intermetallic MnPt5Cu4 [Pmma, orthorhombic] / r²SCAN / g(E_F): 0.50 per eV per atom
AgGa [P-6m2] / r²SCAN / g(E_F): 0.25 per eV per atom
NdPd2As2 [I4/mmm] / r²SCAN / g(E_F): 0.28 per eV per atom
francium niobium telluride FrNbTe3 [P63mc, hexagonal] / r2SCAN+rVV10 / g(E_F): 0.25 per eV per atom
Rh2AgB [R3m] / r²SCAN / g(E_F): 0.49 per eV per atom
intermetallic Ag2Au4Al [Cmmm, orthorhombic] / r²SCAN / g(E_F): 0.24 per eV per atom
Sc2FeZn3 [R-3m] / r²SCAN / g(E_F): 0.63 per eV per atom
LaPTe [Pnma] / r2SCAN+rVV10 / g(E_F): 0.058 per eV per atom